Computed values

## Ba2HgAsSb (space group P2_1/m, no. 11)
HSE06 hybrid DFT results
ΔHf: -1.0 eV per atom

## HfTiV2Se8 (space group C2/m, no. 12)
r2SCAN+D3(BJ) results
ΔHf: -1.1 eV per atom

## Hf4ZnAlN2 (space group P-6m2, no. 187)
DFT (PBEsol) results
ΔHf: -1.1 eV per atom

## Ba2Zn2Al (space group C2/m, no. 12)
optB88-vdW results
remark: doubtful: it includes the strain energy of another functional's geometry
ΔHf: -0.3 eV per atom

## Hf2ZrNi (space group P4/mmm, no. 123)
DFT (PBEsol) results
ΔHf: -0.2 eV per atom

## Cr2AgS4 (space group C2/m)
DFT (PBEsol) results
ΔHf: -0.5 eV per atom

## MgLa2Y (space group C2/m)
r2SCAN+SOC results
remark: doubtful: it includes the strain energy of another functional's geometry
ΔHf: 0.0 eV per atom

## SrRhAuGa2 (space group P4/nmm)
r2SCAN meta-GGA results
ΔHf: -0.7 eV per atom